First-principles data

- MgCd$_2$PbSSe$_3$ (space group Pm): DFT-LDA (remark: doubtful) hole mass (harmonic mean over directions) 0.530 m_e
- Ti2CuGe (space group P4/mmm), -1% biaxial strain in the (001) plane: optB88-vdW volume 14.8 Å³/atom
- TiGeO$_4$ (space group C222$_1$): GGA-PBEsol energy of formation -2.37 eV/atom
- InGa$_2$Zn (space group R$\bar{3}$m): r2SCAN meta-GGA calculated band gap 0.00 eV
- Hg3ZnSTe3 (space group R3m), -1.2% biaxial strain in the (11-20) plane: Stillinger-Weber (force field) energy relative to the unstrained cell 1.958 meV/atom, mean in-plane stress, positive in tension -0.867 GPa
- Mn$_4$Co$_4$BiSb$_3$ (space group P$\bar{4}$3m): r2SCAN meta-GGA (remark: doubtful; without LO-TO splitting) top optical phonon 241 cm-1
- B-type scandium oxide (space group C2/m): GGA-PBEsol static permittivity 24.4; vs experiment: Sc2O3 (Ia-3): static permittivity = 14.5
- ordered Ta$_{0.25}$Nb$_{0.75}$Mo (space group Pmm2): vdW-DF2 volume 18.2 Å³/atom
- In$_3$Cr$_2$NiO$_6$ (space group C2/m): GGA-PBEsol (remark: not the ground state) energy of formation -1.30 eV/atom
- ZnTa$_3$B$_8$ (space group P6/mmm): rev-vdW-DF2 calculated band gap 0.00 eV
- Au$_3$Cu$_2$Sn (space group R32): optB86b-vdW volume 18.3 Å³/atom
- wurtzite AlN (space group P63mc), +3.38% shear strain between [0001] and [11-20]: r2SCAN+D3(BJ) energy relative to the unstrained cell 4.553 meV/atom, shear stress 4.185 GPa